First-principles data

rev-vdW-DF2 predicts that a (10-10) film of Cu7Zn2 intermetallic (thickness ≈ 12 Å, Ni substituted for the outermost Cu) has an electronic density of states near the Fermi level (within about 0.2 eV) of 0.420 states/eV per atom.

HISS predicts that the (10-10) facet of cesium magnesium bromide (CsMgBr3) (space group No. 194) (slab thickness = 6.5 Å) (remark: doubtful: it includes the strain energy of another functional's geometry) has a γ_surf of 0.1 J m-2.

HSE06 hybrid DFT predicts that the (001) surface of CoPSe (space group Pbca) (5.5 Å film) has an ionization energy of 5.3 eV.

r2SCAN+D3(BJ) predicts that the Bi(Sb) defect in O6SbScSr2 (space group No. 12) (1/4 substitution) has a substitution energy of 3.1 eV.

r2SCAN meta-GGA predicts that BaPt2Al2 intermetallic (space group No. 139) has a unit-cell parameter a of 4.240 Å, a lattice constant c of 12.04 Å, a theoretical density of 8.919 g/cm³, an average nearest-neighbor distance ⟨d_NN⟩ of 2.697 Å and a shortest interatomic distance of 2.514 Å.

r2SCAN meta-GGA gives the neutral Ag(W) defect (4-fold site) in YAgW2O8 (yttrium silver tungsten oxide) (space group No. 12) (24-atom supercell, referenced to the pure elements) (remark: doubtful) an E_f of 12.8 eV.

r2SCAN meta-GGA gives TiTa3Nb2C3 (titanium tantalum niobium carbide) (space group No. 156) an electronic density of states near the Fermi level (within about 0.4 eV) of 0.456 states/eV per atom.

PET-OMAD-S (machine-learned potential) gives the Pb(In) defect in AsGaInSb (space group No. 156) (1/9 substitution) a substitution energy of 0.9 eV.

GGA-PBEsol predicts that Ba3SrRhAu intermetallic (space group No. 25) has a formation enthalpy of -0.3 eV/atom.

vdW-DF-cx predicts that the neutral B(i) defect in Hf2WIrO8 (hafnium tungsten iridium oxide) (space group No. 65) (periodic cell with 24 atoms) (remark: doubtful) has a net spin magnetisation per cell of 0.011 Bohr magnetons and a maximum site-projected spin moment of 0.004 Bohr magnetons.

mBEEF gives YbNiC2 (ytterbium nickel carbide) (space group No. 38) (remark: 4f moments left out) an electronic density of states near the Fermi level (within about 0.2 eV) of 0.089 states/eV per atom and a maximum site-projected spin moment of 0.000 Bohr magnetons.

r2SCAN meta-GGA gives BaMgAu2 intermetallic (space group No. 166) an average volume per atom of 27 Å^3/atom.

v2-sregTM predicts that a sheet of Hf2Se2Te4Ti has an E_vac − E_F of 5.1 eV.

GGA-PBEsol predicts that the (001) facet of chromium antimony trisulfide (CrSbS3) (space group No. 62) (slab thickness = 12.5 Å) has an ionization energy of 4.8 eV.

HSEsol predicts that the (100) facet of Sr2In2O5 (strontium indium oxide) (space group No. 12) (slab thickness = 4.8 Å) has an ionization energy of 4.6 eV.

r2SCAN meta-GGA predicts that Fe substituting for Ta (3-fold site) in Ta4AlC3 (space group P63/mmc) (4.17% Fe) has a unit-cell parameter a of 3.119 Å, a lattice constant c of 24.04 Å, an average nearest-neighbor distance at the 3-coordinate dopant site of 1.973 Å and a lattice volume change on a per-atom basis of -0.859 %.

SCAN+rVV10 predicts that the neutral In(i) defect in Al2In3NP4 (space group No. 8) (periodic cell with 30 atoms) has a net spin magnetisation per cell of 1 Bohr magnetons and a maximum site-projected spin moment of 0.138 Bohr magnetons.

r2SCAN meta-GGA predicts that a (110) film of MnCoPtGa intermetallic (thickness ≈ 8 Å, Fe substituted for the outermost Co) has an electronic density of states near the Fermi level (within about 0.2 eV) of 0.395 states/eV per atom, a spin polarization ratio near the Fermi energy of -12.92 % and a maximum site-projected spin moment of 4.114 Bohr magnetons.

MS-PBEl gives the neutral N(i) defect in WAlN2 (tungsten aluminum nitride) (space group No. 156) (32-atom supercell, referenced to the pure elements) (remark: doubtful: it includes the strain energy of another functional's geometry) an E_f of 1.6 eV.

sX-LDA predicts that a sheet of BiSiTe3 has a theoretical largest gap near E_F of 1.646 eV and a theoretical electronic gap between occupied and empty levels of 1.646 eV.

r2SCAN meta-GGA predicts that Se substituting for As (site 3 of 3) in Al5BN3As3 (space group P3m1) (1 in 12) has an electronic density of states near the Fermi level (within about 0.4 eV) of 0.102 states/eV per atom.

r2SCAN meta-GGA gives the neutral Fe(Ga) defect in Mn2FeGaC (manganese iron gallium carbide) (space group No. 123) (periodic cell with 30 atoms) an average nearest-neighbor outward relaxation at the defect site of -0.014 Å and a maximum host-atom displacement Δr_max of 0.032 Å.

r2SCAN+rVV10 predicts that Te substituting for As in BaGe2As2 (space group P42mc) (1 in 16) has a substitution energy of 0.4 eV.

OFR2 gives a neutral Ga interstitial in La8AgGa2 (space group P-1) (33-atom cell, from the pure elements) (remark: doubtful: it includes the strain energy of another functional's geometry) an E_f of -0.7 eV.